Computed values

r2SCAN predicts that Ti5Ru6In (Immm) has an absorption cross section per unit volume of a small sphere in water from 400 to 700 nm of 6.9 μm²/μm³ and an absorption cross section per unit volume of a small sphere in water from 700 to 1350 nm of 2.0 μm²/μm³.
r2SCAN predicts that rhombohedral Cr6SrS8 (R-3) has an enthalpy of formation of -1.13 eV/atom.
r2SCAN predicts that tetragonal AlPd5Sc4 (P4/mmm) has a dip position in the reflection spectrum of 420 nm and a R_min at the reflectivity dip of 23 %.
HSE06 predicts that tetragonal SnLaOSe2 (P4/nmm) has a calculated electronic band gap E_g with SOC included of 0.00 eV.